{"compound": "non-crystalline Al2O3 carrying 7.2 OH per nm² of surface", "system": "surface Al atom (bonded to 4 O, and to Si of the adsorbate; 1.6 Å below the adsorbate-free surface's top heavy atom) beside reacted SiCl2 (turned into Cl2HOSi (with OH from the slab, on Al)), areal coverage of 0.90 per square nanometer", "method": "HSE06 ΔSCF on r²SCAN+rVV10 geometries", "remark": "its lab check passed, but had no case like this; one small patch, and a learned potential made the glass; the surface is metastable, as it has a lower form; its calibration, in a metal, may not carry over; other products may be lower", "Al 2p3/2 BE (vs. E_vac of the adsorbate-free surface, one-point calibration to experiment) [eV]": 78.94}
{"compound": "clean AlN(10-10)", "system": "surface Al atom (bonded to 4 N, and to Ga of the adsorbate; 1.0 Å below the adsorbate-free surface's top heavy atom) beside reacted GaMe3 (split into CH3Ga (on Al and N) and 2 × CH3 (on Al)), areal coverage of 1.08 per square nanometer", "method": "r²SCAN ΔSCF on r²SCAN+rVV10 geometries", "remark": "its lab check passed, but had no case like this; its calibration, in a metal, may not carry over; other products may be lower", "Al 2p3/2 BE (vs. E_vac of the adsorbate-free surface, one-point calibration to experiment) [eV]": 77.56}
{"compound": "bare RuAl(110)", "system": "surface Al atom (bonded to 6 Ru and 2 Al, and to O of the adsorbate; 0.1 Å above the adsorbate-free surface's top heavy atom) beside intact adsorbed AlMe2(OiPr), coverage 1.00 per nm²", "method": "PBEsol ΔSCF on r²SCAN+rVV10 geometries", "remark": "its lab check passed, but had no case like this; its calibration, in a metal, may not carry over; at best metastable, as a reacted form is lower", "Fermi-referenced Al 2p3/2 XPS binding energy calibrated to a single measured peak [eV]": 72.34}
{"compound": "bare NiAl(110)", "system": "surface Al atom (bonded to 6 Ni and 4 Al, and to O of the adsorbate; 0.1 Å above the adsorbate-free surface's top heavy atom; one of 2 alike) beside intact adsorbed W(CO)6, coverage 1.08 per nm²", "method": "RPBE ΔSCF on r²SCAN+rVV10 geometries", "remark": "its lab check passed, but had no case like this; its calibration, in a metal, may not carry over; at best metastable, as a reacted form is lower", "Fermi-referenced Al 2p3/2 XPS binding energy calibrated to a single measured peak [eV]": 73.02}